crystal & symmetry & case & method & remark & formation energy [eV] \\
\hline
Cu$_6$NbO$_8$ & Fm$\bar{3}$m & neutral missing O atom, 30-atom host supercell, chemical potentials taken from the elemental phases & HSE06 & doubtful: it includes the strain energy of another functional's geometry & -0.15 \\
Y$_2$Pt$_3$ZnGa$_4$ & P$\bar{4}$m2 & neutral missing Y atom, 30-atom host supercell, chemical potentials taken from the elemental phases & r²SCAN+SOC & doubtful: it includes the strain energy of another functional's geometry & 4.23 \\